{"compound": "OsSi₂ (osmium disilicide)", "space_group": "Cmce", "method": "r2SCAN meta-GGA", "bulk modulus [GPa]": 221}
{"compound": "Ba2CuNbO6", "space_group": "Fm-3m", "method": "r²SCAN+U", "density [g/cm³]": 6.67, "energy above competing phases [meV/atom]": 49}
{"compound": "orthorhombic YF3", "space_group": "Pnma", "method": "DD-RSH-CAM with spin-orbit coupling", "calculated excess of the least direct gap over the band gap by DD-RSH-CAM [eV]": 0.00}
{"compound": "SnHg₂Ag₃CsAs₄Se₁₂", "space_group": "P1", "method": "r²SCAN+rVV10", "bulk modulus [GPa]": 26}
{"compound": "CoNi", "space_group": "R-3m", "method": "r2SCAN meta-GGA", "formation energy [eV/atom]": 0.02}
{"compound": "MgCsH₃", "space_group": "Pmmn", "system": "temperature: 300", "method": "r2SCAN meta-GGA", "lattice thermal conductivity along c at 300 K by the Boltzmann equation in r2SCAN [W/(m K)]": 1.99}
{"compound": "Sc₃SiSe₂", "space_group": "Immm", "method": "DFT (PBEsol)", "formation energy [eV/atom]": -1.43}
{"compound": "KNaCu6S4", "space_group": "R-3m", "method": "r2SCAN meta-GGA", "bulk modulus [GPa]": 22}
{"compound": "NiMg₂O₄", "space_group": "Imma", "method": "r²SCAN+U", "shear modulus [GPa]": 70, "Young's modulus [GPa]": 184}
{"compound": "Cu₅Te₄", "space_group": "P3m1", "method": "r2SCAN meta-GGA", "volume [Å³/atom]": 22.8}
{"compound": "MgCaBaTe₃", "space_group": "Pnma", "method": "r2SCAN meta-GGA", "volume [Å³/atom]": 35.4}
{"compound": "MoBa₂O₅", "space_group": "P4mm", "method": "a fit to the RPA's screening (on r²SCAN's bands)", "inverse range of the screening [Å⁻¹]": 1.34}